DFT results

Crystal & Space group & Theory & Result \\
\hline
CuGaCl4 & I-4, #82 & MACE-MPA-0 (machine-learned potential) & arithmetic mean of the Voigt and Reuss shear moduli 4.69 GPa; Young's modulus (Voigt–Reuss–Hill average) 11.43 GPa; C11 11.73 GPa; C12 0.78 GPa; C13 6.48 GPa; C33 14.98 GPa \\
Hf2ZrS4Se2 & Cm, #8 & MACE-MPA-0+D3(BJ) (machine-learned potential) & arithmetic mean of the Voigt and Reuss shear moduli 24.83 GPa; Young's modulus (Voigt–Reuss–Hill average) 61.56 GPa; highest Gamma-point phonon wavenumber of the calculated cell 312.6 cm-1; energy of mixing ΔE_mix (reference states: Hf3S4Se2 and Zr3S4Se2, both in space group P31m) -0.384 meV atom⁻¹; Poisson's ratio (Voigt–Reuss–Hill average) 0.239 \\
KAlS2 & C2, #5 & PET-MAD-S 1.6 (machine-learned potential) & arithmetic mean of the Voigt and Reuss shear moduli 7.92 GPa; Young's modulus (Voigt–Reuss–Hill average) 20.70 GPa; Poisson's ratio (Voigt–Reuss–Hill average) 0.307; v_L (polycrystal) 3.992 km/s; polycrystalline transverse sound velocity 2.108 km/s; Debye temperature derived from elastic moduli 225.0 K \\
HfAu4Al3 & P4/mmm, #123 & PET-OMat-S (machine-learned potential) & arithmetic mean of the Voigt and Reuss shear moduli 21.27 GPa; Young's modulus (Voigt–Reuss–Hill average) 60.32 GPa; C11 150.2 GPa; C12 97.67 GPa; C13 115.9 GPa; C33 139.7 GPa \\
CdBe4S2Se3 & Imm2, #44 & PBEsol & arithmetic mean of the Voigt and Reuss shear moduli 41.92 GPa; Young's modulus (Voigt–Reuss–Hill average) 106.8 GPa; Poisson's ratio (Voigt–Reuss–Hill average) 0.274; v_L (polycrystal) 5.631 km/s; polycrystalline transverse sound velocity 3.143 km/s \\
InAlBSb3 & Pmn2_1, #31 & PBEsol & arithmetic mean of the Voigt and Reuss shear moduli 32.18 GPa; Young's modulus (Voigt–Reuss–Hill average) 81.24 GPa; Poisson's ratio (Voigt–Reuss–Hill average) 0.262; calculated Vickers hardness (empirical relation) 4.859 GPa; v_L (polycrystal) 4.295 km/s; polycrystalline transverse sound velocity 2.438 km/s \\
LiInSn2O6 & R3 & PBEsol & arithmetic mean of the Voigt and Reuss shear moduli 74.73 GPa; Young's modulus (Voigt–Reuss–Hill average) 191.1 GPa; C11 253.7 GPa; C12 105.6 GPa; C13 90.06 GPa \\
TiSn3S5Se3 & R3m, #160 & MACE-MPA-0 (machine-learned potential) & arithmetic mean of the Voigt and Reuss shear moduli 19.00 GPa; Young's modulus (Voigt–Reuss–Hill average) 47.60 GPa; C11 65.69 GPa; C12 20.42 GPa; C13 13.71 GPa; C33 62.10 GPa \\
FeScF6 & R-3, #148 & MACE-MPA-0 (machine-learned potential) & arithmetic mean of the Voigt and Reuss shear moduli 34.59 GPa; Young's modulus (Voigt–Reuss–Hill average) 77.73 GPa; C11 73.82 GPa; C12 -8.58 GPa; C13 25.57 GPa; C33 98.92 GPa \\
MgLu2C2 & P-3m1, #164 & PET-OMat-S (machine-learned potential) & arithmetic mean of the Voigt and Reuss shear moduli 46.32 GPa; Young's modulus (Voigt–Reuss–Hill average) 122.1 GPa; C11 182.2 GPa; C12 87.21 GPa; C13 74.42 GPa; C33 170.6 GPa \\
AlB3Sb3As & Pm, #6 & SevenNet-l3i5 (machine-learned potential) & arithmetic mean of the Voigt and Reuss shear moduli 36.05 GPa; Young's modulus (Voigt–Reuss–Hill average) 92.10 GPa; Poisson's ratio (Voigt–Reuss–Hill average) 0.277; calculated Vickers hardness (empirical relation) 5.444 GPa; v_L (polycrystal) 4.682 km/s; polycrystalline transverse sound velocity 2.599 km/s \\
Sc4SeS3Cl4 & Fmm2, #42 & rVV10 & arithmetic mean of the Voigt and Reuss shear moduli 20.79 GPa; Young's modulus (Voigt–Reuss–Hill average) 51.71 GPa; highest Gamma-point phonon wavenumber of the calculated cell 327.5 cm-1; energy of mixing ΔE_mix (reference states: ScSCl and ScSeCl, both in space group Pmmn) 4.018 meV atom⁻¹; Poisson's ratio (Voigt–Reuss–Hill average) 0.243 \\